First-principles data

With DFT (LDA), we obtain for NiCoW2 in P4/mmm (remark: not the ground state) a net magnetic moment μ of 0.00 μB/atom.